Computed values

A Zn atom (neighbours O at 1.93, 1.95 and 2.02 Å; H at 1.66 Å; nearest metal Zn at 2.92 Å; 1.66 Å from the defect) at an O vacancy holding one H (charge -1; as H on metal; the missing O was bonded to 1 Ga and 2 Zn; nearest metals Zn at 1.4 Å, Ga at 1.6 Å, Zn at 2.3 Å, Zn at 3.2 Å and Zn at 3.3 Å) in amorphous Ga-Zn mixed oxide with a molar Ga-to-Zn ratio of 1:2 was studied in DFT-r2SCAN (remark: not checked against measurements; a learned potential made the glass; metals trap two of the electrons, and in HSE06 such forms are almost never as stable as charge +1; without the cell's charged background, about 0.2 eV higher per unit of positive charge; with the core hole its sign may differ), where its initial-state Zn 1s binding-energy shift (relative to its element's mean in the defect-free film) equals 0.22 eV and its initial-state Zn 1s binding-energy shift (relative to the same atom without the defect) equals 0.57 eV.
A Zn atom (bonded to 4 O; 3.87 Å from the defect) at an O vacancy (charge 0; the missing O was bonded to 2 Ga and 1 Zn; nearest metals Ga at 1.5 Å, Ga at 1.7 Å, Zn at 2.5 Å, Ga at 3.5 Å and Ga at 3.8 Å) in amorphous Ga-Zn mixed oxide with a molar Ga-to-Zn ratio of 1:1 was studied in DFT-r2SCAN (remark: not checked against measurements; a learned potential made the glass; with the core hole its sign may differ), where its initial-state Zn 1s binding-energy shift (relative to its element's mean in the defect-free film) equals 0.41 eV and its initial-state Zn 1s binding-energy shift (relative to the same atom without the defect) equals -0.07 eV.
Within DFT-r2SCAN, a Zn atom (bonded to 3 O and 1 H; to 4 O without the defect; 1.62 Å from the defect) at an O vacancy holding two H (charge 0; as two H on metals; the missing O was bonded to 1 In and 2 Zn; nearest metals Zn at 2.0 Å, In at 2.1 Å, Zn at 2.3 Å, In at 3.4 Å and In at 3.4 Å) in amorphous In-Zn mixed oxide with a molar In-to-Zn ratio of 2:1 (remark: not checked against measurements; a learned potential made the glass; with the core hole its sign may differ) is found to have an initial-state Zn 1s binding-energy shift (relative to its element's mean in the defect-free film) of 1.01 eV and an initial-state Zn 1s binding-energy shift (relative to the same atom without the defect) of 0.47 eV.
A Zn atom (bonded to 4 O; 3.78 Å from the defect) at an O vacancy holding two H (charge +2; as one H on metal and a hydroxyl; the missing O was bonded to 3 In; nearest metals In at 2.1 Å, In at 2.1 Å, In at 2.2 Å, In at 3.0 Å and In at 3.5 Å) in amorphous phase of In-Ga-Zn-O with 4:1:1 cation stoichiometry was studied in DFT-r2SCAN (remark: not checked against measurements; a learned potential made the glass; the structure isn't a minimum in HSE06; without the cell's charged background, about 0.2 eV higher per unit of positive charge; with the core hole its sign may differ), where its initial-state Zn 1s binding-energy shift (relative to its element's mean in the defect-free film) equals 0.32 eV and its initial-state Zn 1s binding-energy shift (relative to the same atom without the defect) equals 0.19 eV.
A Zn atom (bonded to 4 O; 3.52 Å from the defect) at an O vacancy (charge 0; the missing O was bonded to 4 Zn; nearest metals Zn at 1.3 Å, Zn at 1.7 Å, Zn at 1.8 Å, Zn at 2.9 Å and Zn at 3.5 Å) in amorphous Ga-Zn mixed oxide with a molar Ga-to-Zn ratio of 1:5 was studied in DFT-r2SCAN (remark: not checked against measurements; a learned potential made the glass; with the core hole its sign may differ), where its initial-state Zn 1s binding-energy shift (relative to its element's mean in the defect-free film) equals -0.22 eV and its initial-state Zn 1s binding-energy shift (relative to the same atom without the defect) equals -0.01 eV.
Within DFT-r2SCAN, a Zn atom (bonded to 4 O; 3.77 Å from the defect) at interstitial H (charge -1; as H on metal; nearest metals Zn at 1.6 Å, Ga at 1.7 Å, Ga at 3.5 Å, In at 3.5 Å and In at 3.6 Å) in amorphous phase of In-Ga-Zn-O with 1:1:2 cation stoichiometry (remark: not checked against measurements; a learned potential made the glass; usually not the lowest form at this charge; without the cell's charged background, about 0.2 eV higher per unit of positive charge; with the core hole its sign may differ) is found to have an initial-state Zn 1s binding-energy shift (relative to its element's mean in the defect-free film) of 0.56 eV and an initial-state Zn 1s binding-energy shift (relative to the same atom without the defect) of -0.12 eV.
Within DFT-r2SCAN, a Zn atom (bonded to 6 O; to 5 O without the defect; 2.33 Å from the defect) at interstitial H (charge -1; as a hydroxyl; nearest metals Zn at 2.3 Å, Zn at 2.4 Å, Zn at 2.6 Å, Ga at 2.8 Å and Ga at 3.5 Å) in amorphous phase of In-Ga-Zn-O with 1:2:1 cation stoichiometry (remark: not checked against measurements; a learned potential made the glass; metals trap two of the electrons, and in HSE06 such forms are almost never as stable as charge +1; includes a lasting rearrangement of the glass; without the cell's charged background, about 0.2 eV higher per unit of positive charge; with the core hole its sign may differ) is found to have an initial-state Zn 1s binding-energy shift (relative to its element's mean in the defect-free film) of -0.34 eV and an initial-state Zn 1s binding-energy shift (relative to the same atom without the defect) of -0.75 eV.
A Zn atom (bonded to 4 O; 3.77 Å from the defect) at interstitial H (charge -1; as H on metal; nearest metals Zn at 1.6 Å, In at 2.2 Å, Zn at 2.4 Å, In at 3.1 Å and Zn at 3.1 Å) in amorphous In-Zn mixed oxide with a molar In-to-Zn ratio of 1:2 was studied in DFT-r2SCAN (remark: not checked against measurements; a learned potential made the glass; usually not the lowest form at this charge; without the cell's charged background, about 0.2 eV higher per unit of positive charge; with the core hole its sign may differ), where its initial-state Zn 1s binding-energy shift (relative to its element's mean in the defect-free film) equals -0.03 eV and its initial-state Zn 1s binding-energy shift (relative to the same atom without the defect) equals 0.02 eV.
Within DFT-r2SCAN, a Zn atom (bonded to 4 O and 1 H; to 4 O without the defect; 1.90 Å from the defect) at interstitial H (charge -1; as H on metal; nearest metals In at 1.8 Å, Zn at 1.9 Å, Ga at 2.7 Å, Zn at 2.8 Å and In at 3.6 Å) in amorphous phase of In-Ga-Zn-O with 2:1:2 cation stoichiometry (remark: not checked against measurements; a learned potential made the glass; usually not the lowest form at this charge; includes a lasting rearrangement of the glass; without the cell's charged background, about 0.2 eV higher per unit of positive charge; with the core hole its sign may differ) is found to have an initial-state Zn 1s binding-energy shift (relative to its element's mean in the defect-free film) of 0.35 eV and an initial-state Zn 1s binding-energy shift (relative to the same atom without the defect) of 0.34 eV.
A Zn atom (bonded to 4 O; 3.82 Å from the defect) at an O vacancy holding two H (charge 0; as two H on metals; the missing O was bonded to 3 Ga; nearest metals Ga at 1.9 Å, Ga at 2.1 Å, Ga at 2.6 Å, Ga at 3.0 Å and Ga at 3.4 Å) in amorphous Ga-Zn mixed oxide with a molar Ga-to-Zn ratio of 5:1 was studied in DFT-r2SCAN (remark: not checked against measurements; a learned potential made the glass; with the core hole its sign may differ), where its initial-state Zn 1s binding-energy shift (relative to its element's mean in the defect-free film) equals 0.42 eV and its initial-state Zn 1s binding-energy shift (relative to the same atom without the defect) equals -0.05 eV.
Within DFT-r2SCAN, a Zn atom (bonded to 4 O; 3.74 Å from the defect) at an O vacancy holding one H (charge -1; as H on metal; the missing O was bonded to 1 In and 2 Zn; nearest metals Zn at 1.7 Å, Zn at 1.9 Å, In at 2.1 Å, Zn at 3.3 Å and Zn at 3.5 Å) in amorphous In-Zn mixed oxide with a molar In-to-Zn ratio of 1:1 (remark: not checked against measurements; a learned potential made the glass; it may ionize in a larger cell; metals trap two of the electrons, and in HSE06 such forms are almost never as stable as charge +1; without the cell's charged background, about 0.2 eV higher per unit of positive charge; with the core hole its sign may differ) is found to have an initial-state Zn 1s binding-energy shift (relative to its element's mean in the defect-free film) of 0.06 eV and an initial-state Zn 1s binding-energy shift (relative to the same atom without the defect) of -0.02 eV.
A Zn atom (bonded to 4 O; 3.20 Å from the defect) at interstitial H (charge +1; as a hydroxyl; nearest metals Ga at 2.6 Å, In at 2.7 Å, In at 2.7 Å, Zn at 3.2 Å and Ga at 3.2 Å) in amorphous In-Ga-Zn oxide (In:Ga:Zn = 2:3:1) was studied in DFT-r2SCAN (remark: not checked against measurements; a learned potential made the glass; includes a lasting rearrangement of the glass; without the cell's charged background, about 0.2 eV higher per unit of positive charge; with the core hole its sign may differ), where its initial-state Zn 1s binding-energy shift (relative to its element's mean in the defect-free film) equals 0.26 eV and its initial-state Zn 1s binding-energy shift (relative to the same atom without the defect) equals 0.05 eV.